{"compound": "BaCaHfTiO₆", "space_group": "F4̄3m", "method": "r2SCAN", "formation energy [eV per atom]": -3.5}